DFT results

the reaction SiHCl3* → SiHCl2* + Cl* on Si-terminated PtSi(011) (axes b < a < c) precovered with 3.8 CH3 per nm² (cell cross-section 1.58 nm^2) was studied in RPBE//rev-vdW-DF2 (remark: the saddle is mainly another motion than the bond's breaking; the clean surface's value is doubtful; it binds differently on the clean surface), where its ΔE_TS relative to the clean surface (gas-phase reference for both) equals 0.09 eV. the reaction Rh(MeCp)(chd)* + O* → Rh(cyclo[C(CH2)CHCHCHCH])(chd)* + OH* on Rh(211) precovered with 7.9 O per nm² (1.78 nm² cell, chd: 1,3-cyclohexadiene) was studied in optB88-vdW//rev-vdW-DF2 (remark: the same calculation in rev-vdW-DF2 missed its lab check on clean surfaces' barriers; the layer rearranges into a higher form than its reference, and a lower one may exist; it binds differently on the clean surface; the clean surface's cell may differ in width), where its ΔE_TS relative to the clean surface (gas-phase reference for both) equals 2.53 eV. the reaction Ni(CH2CHCH2)(Cp)* → Ni(CH2CHCH)(Cp)* + H* on Ni-terminated δ-Ni2Si(100) (axes b < a < c) precovered with 1.9 CH2CHCH2 per nm² (cell cross-section 1.05 nm^2) was studied in optB88-vdW//rev-vdW-DF2 (remark: the same calculation in rev-vdW-DF2 missed its lab check on clean surfaces' barriers; the layer rearranges into a higher form than its reference, and a lower one may exist; it binds differently on the clean surface), where its ΔE_TS relative to the clean surface (gas-phase reference for both) equals 1.37 eV. the reaction SiH3N(CH3)2* → N(CH3)2* + SiH3* on Si-terminated tetragonal WSi2(112) precovered with 18.5 W per nm² (1.24 nm² cell) was studied in RPBE//rev-vdW-DF2 (remark: the barrier may be too high, as the path starts above the reactants' lowest state; the layer is metastable; it binds differently on the clean surface; further bonds break past the saddle), where its ΔE_TS relative to the clean surface (gas-phase reference for both) equals -2.08 eV. the reaction SiHCl3* → SiHCl2* + Cl* on Si-terminated IrSi(011) (axes b < a < c) precovered with 2.5 CH2CHCH2 per nm² (1.57 nm² cell) was studied in rev-vdW-DF2 (remark: this method missed its lab check on clean surfaces' barriers; the barrier may be too high, as the path starts above the reactants' lowest state; the layer rearranges into a higher form than its reference, and a lower one may exist; the clean surface's value is doubtful; the saddle is mainly another motion than the bond's breaking; further bonds break past the saddle), where its ΔE_TS relative to the clean surface (gas-phase reference for both) equals 0.68 eV. the reaction chd* → cyclo[CH2CHCHCHCHCH]* + H* on Ru(0001) precovered with 3.1 Me-amd per nm² (1.59 nm² cell, Me-amd: N,N'-dimethylacetamidinate, chd: 1,3-cyclohexadiene) was studied in rev-vdW-DF2 (remark: this method missed its lab check on clean surfaces' barriers; it binds differently on the clean surface; the clean surface's cell may differ in width), where its ΔE_TS relative to the clean surface (gas-phase reference for both) equals 2.64 eV. Within optB88-vdW//rev-vdW-DF2, the reaction NiCp(NO)* → Ni(Cp)* + NO* on Si-terminated NiSi2(111) precovered with 5.2 I per nm² (cell cross-section 1.15 nm^2) (remark: the same calculation in rev-vdW-DF2 missed its lab check on clean surfaces' barriers; it binds differently on the clean surface) is found to have a ΔE_TS relative to the clean surface (gas-phase reference for both) of 0.82 eV. Within optB88-vdW//rev-vdW-DF2, the reaction Si2H6* → 2 SiH3* on Ni/Si-terminated NiSi(111) precovered with 1.3 iPr-amd per nm² (1.54 nm² cell, iPr-amd: N,N'-diisopropylacetamidinate) (remark: the same calculation in rev-vdW-DF2 missed its lab check on clean surfaces' barriers; it binds differently on the clean surface; the clean surface's cell may differ in width) is found to have a ΔE_TS relative to the clean surface (gas-phase reference for both) of -0.01 eV. Within r2SCAN+rVV10//rev-vdW-DF2, the reaction Ir(hfac)(CO)2* → Ir(CO)2* + hfac* on Ir(111) precovered with 4.3 C2H5 per nm² (1.61 nm² cell, hfac: hexafluoroacetylacetonate) (remark: the same calculation in rev-vdW-DF2 missed its lab check on clean surfaces' barriers; the barrier may be too high, as the path starts above the reactants' lowest state; the clean surface's value is doubtful) is found to have a ΔE_TS relative to the clean surface (gas-phase reference for both) of 2.27 eV. the reaction MoCp(CO)2(NO)* + H* → Mo(CO)2(NO)* + CpH* on Mo(321) precovered with 10.8 H per nm² (cell cross-section 1.67 nm^2) was studied in optB88-vdW//rev-vdW-DF2 (remark: the same calculation in rev-vdW-DF2 missed its lab check on clean surfaces' barriers; the layer rearranges into a higher form than its reference, and a lower one may exist; only an estimate, as no saddle converged; the clean surface's cell may differ in width; the clean surface's value is doubtful; further bonds break past the saddle), where its ΔE_TS relative to the clean surface (gas-phase reference for both) equals 3.39 eV. cleavage of TaBr5* into TaBr4* + Br* on an Al3Ta(110) slab terminated by Al and pre-covered by 3.6 CH3CH(CH2)CH3 per nm² (cell cross-section 1.4 nm^2) was studied in r2SCAN+rVV10//rev-vdW-DF2 (remark: the same calculation in rev-vdW-DF2 missed its lab check on clean surfaces' barriers; the layer rearranges into a higher form than its reference, and a lower one may exist; it binds differently on the clean surface), where its ΔE_TS relative to the clean surface (gas-phase reference for both) equals 2.30 eV. Within rev-vdW-DF2, the reaction Co(Me-amd)2* → Co(CH3NC(CH3)NCH2)(Me-amd)* + H* on Co/Si-terminated CoSi(100) precovered with 14.1 Si per nm² (1.56 nm² cell, Me-amd: N,N'-dimethylacetamidinate) (remark: this method missed its lab check on clean surfaces' barriers; the surface itself rearranges; the clean surface was searched harder than the layer; it binds differently on the clean surface) is found to have a ΔE_TS relative to the clean surface (gas-phase reference for both) of 1.52 eV. Within r2SCAN+rVV10//rev-vdW-DF2, the reaction Si2Cl6* → SiCl2SiCl3* + Cl* on Si-terminated tetragonal MoSi2(112) precovered with 8.1 CO per nm² (1.24 nm² cell) (remark: the same calculation in rev-vdW-DF2 missed its lab check on clean surfaces' barriers; the layer has a lower arrangement that the search missed; the surface itself rearranges; the layer rearranges into a lower form than its reference; may include a further rebuilding of the surface; only an estimate, as no saddle converged; the clean surface's value is doubtful; it binds differently on the clean surface) is found to have a ΔE_TS relative to the clean surface (gas-phase reference for both) of 1.41 eV. the dissociation of adsorbed AlCl3 into adsorbed AlCl2 and Cl on CH2CHCH2-precovered Al/Rh-terminated RhAl(110) (3.0 CH2CHCH2/nm²) (cell cross-section 1.01 nm^2) was studied in rev-vdW-DF2 (remark: this method missed its lab check on clean surfaces' barriers; the clean surface's value is doubtful), where its ΔE_TS relative to the clean surface (gas-phase reference for both) equals 0.39 eV. Within optB88-vdW//rev-vdW-DF2, cleavage of AlCl3* into AlCl2* + Cl* on a RuAl(100) slab terminated by Al and pre-covered by 11.2 CO per nm² (cell cross-section 1.07 nm^2) (remark: the same calculation in rev-vdW-DF2 missed its lab check on clean surfaces' barriers; the saddle has no imaginary mode on a rigid slab; the layer rearranges into a higher form than its reference, and a lower one may exist; it binds differently on the clean surface; the clean surface's value is doubtful) is found to have a ΔE_TS relative to the clean surface (gas-phase reference for both) of 3.50 eV. the reaction TiCpCl3* → TiCpCl2* + Cl* on Si-terminated C54-TiSi2(111) precovered with 3.3 (Cp) per nm² (cell cross-section 1.82 nm^2) was studied in r2SCAN+rVV10//rev-vdW-DF2 (remark: the same calculation in rev-vdW-DF2 missed its lab check on clean surfaces' barriers; only an estimate, as no saddle converged; the clean surface's cell may differ in width; it binds differently on the clean surface), where its ΔE_TS relative to the clean surface (gas-phase reference for both) equals 0.50 eV. surface SiH3N(CH3)2 splitting into N(CH3)2 and SiH3, all adsorbed, on Ru/Si-terminated CsCl-type RuSi(110) precovered with 14.4 Si per nm² (cell cross-section 0.97 nm^2) was studied in r2SCAN+rVV10//rev-vdW-DF2 (remark: the same calculation in rev-vdW-DF2 missed its lab check on clean surfaces' barriers; it binds differently on the clean surface), where its ΔE_TS relative to the clean surface (gas-phase reference for both) equals 0.96 eV. Within r2SCAN+rVV10//rev-vdW-DF2, the reaction SiH2Cl2* → SiHCl2* + H* on Si-terminated CoSi2(111) precovered with 1.3 iPr-amd per nm² (1.49 nm² cell, iPr-amd: N,N'-diisopropylacetamidinate) (remark: the same calculation in rev-vdW-DF2 missed its lab check on clean surfaces' barriers; the clean surface's cell may differ in width; the clean surface's value is doubtful; it binds differently on the clean surface) is found to have a ΔE_TS relative to the clean surface (gas-phase reference for both) of 0.44 eV. the reaction H2* → 2 H* on Al/Co-terminated CoAl(110) precovered with 14.3 Al per nm² (cell cross-section 0.91 nm^2) was studied in rev-vdW-DF2 (remark: this method missed its lab check on clean surfaces' barriers; the clean surface's value is doubtful; it binds differently on the clean surface), where its ΔE_TS relative to the clean surface (gas-phase reference for both) equals 0.59 eV. Within rev-vdW-DF2, the reaction Cu(P(CH3)3)(Cp)* → Cu(Cp)* + P(CH3)3* on Al-terminated θ-CuAl2(001) precovered with 6.6 CH3 per nm² (cell cross-section 1.83 nm^2) (remark: this method missed its lab check on clean surfaces' barriers; the surface itself rearranges; the layer rearranges into a higher form than its reference, and a lower one may exist; it binds differently on the clean surface) is found to have a ΔE_TS relative to the clean surface (gas-phase reference for both) of 1.58 eV. RhCl(CO)* → RhCl* + CO* on MnP-type RhSi(011) (axes b < a < c), Si termination, 15.2 Si per nm² precoverage (cell cross-section 1.58 nm^2) was studied in RPBE//rev-vdW-DF2 (remark: the barrier may be too high, as the path starts above the reactants' lowest state; the clean surface was searched harder than the layer; the clean surface's value is doubtful), where its ΔE_TS relative to the clean surface (gas-phase reference for both) equals -0.15 eV. the reaction SiH2Cl2* → SiHCl2* + H* on Si-terminated Mo3Si(110) precovered with 14.8 F per nm² (1.35 nm² cell) was studied in optB88-vdW//rev-vdW-DF2 (remark: the same calculation in rev-vdW-DF2 missed its lab check on clean surfaces' barriers; the layer has a lower arrangement that the search missed; the surface itself rearranges; counts from the reactant's rearranged layer; may include a further rebuilding of the surface; it binds differently on the clean surface), where its ΔE_TS relative to the clean surface (gas-phase reference for both) equals 2.41 eV. cleavage of AlH(CH3)2* into Al(CH3)2* + H* on an Al3Ti(110) slab terminated by Al and pre-covered by 3.6 CH3CH(CH3)O per nm² (cell cross-section 1.4 nm^2) was studied in rev-vdW-DF2 (remark: this method missed its lab check on clean surfaces' barriers; the layer rearranges into a higher form than its reference, and a lower one may exist; the barrier may be too low, as DFT didn't follow the whole path; it binds differently on the clean surface), where its ΔE_TS relative to the clean surface (gas-phase reference for both) equals 1.19 eV. Within rev-vdW-DF2, the dissociation of adsorbed Nb(CH3)3Cl2 into adsorbed Nb(CH3)2Cl2 and CH3 on Si-terminated NbSi2(10-12) with 7.8 preadsorbed Cl atoms per nm² (cell cross-section 1.53 nm^2) (remark: this method missed its lab check on clean surfaces' barriers; the layer has a lower arrangement that the search missed; the surface itself rearranges; DFT didn't follow the whole path; it binds differently on the clean surface) is found to have a ΔE_TS relative to the clean surface (gas-phase reference for both) of 1.65 eV.